Simulation summary

ωB97X-D3(BJ) gives gaseous BCl3(NMe3)⁻ (doublet, in loosely held pieces, anion of: trichloro(trimethylamine)boron) (remark: the ion is at best metastable) a distance between the closest pair of boron and chlorine atoms of 1.848 Å and a B-N internuclear distance of 4.871 Å.
ωB97X-D3(BJ) gives gaseous BCl2(O2CH)⁺ (doublet, cation of: dichloro(formato)borane) a minimum B–Cl distance between central atom and ligand of 1.681 Å, a maximum B–Cl distance (central atom to ligand) of 1.772 Å, a minimum B–O distance between central atom and ligand of 1.410 Å, a maximum B–O distance (central atom to ligand) of 2.707 Å, a Cl-B-Cl bond angle of 124 deg and a smallest Cl–B–O bond angle of 57 deg.
ωB97X-D3(BJ) gives gaseous BCl2(OiPr) (name: dichloro(isopropoxy)borane) a minimum B–Cl distance between central atom and ligand of 1.757 Å, a maximum B–Cl distance (central atom to ligand) of 1.768 Å, a B-O internuclear distance of 1.332 Å, a Cl-B-Cl bond angle of 118 deg, a smallest Cl–B–O bond angle of 118 deg and a maximum Cl-B-O angle of 123 deg.
ωB97X-D3(BJ) gives gaseous BCl2(NHMe)⁻ (doublet, anion of: dichloro(methylamino)borane) (remark: the ion is at best metastable) a minimum B–Cl distance between central atom and ligand of 1.873 Å, a maximum B–Cl distance (central atom to ligand) of 1.885 Å, a B-N internuclear distance of 1.475 Å, a Cl-B-Cl bond angle of 112 deg, a smallest Cl–B–N bond angle of 111 deg and a maximum Cl-B-N angle of 113 deg.
ωB97X-D3(BJ) predicts that gaseous BCl2(OtBu)⁻ (doublet, anion of: (tert-butoxy)dichloroborane) (remark: the ion is at best metastable) has a minimum B–Cl distance between central atom and ligand of 1.874 Å, a maximum B–Cl distance (central atom to ligand) of 1.907 Å, a B-O internuclear distance of 1.416 Å, a Cl-B-Cl bond angle of 110 deg, a smallest Cl–B–O bond angle of 111 deg and a maximum Cl-B-O angle of 113 deg.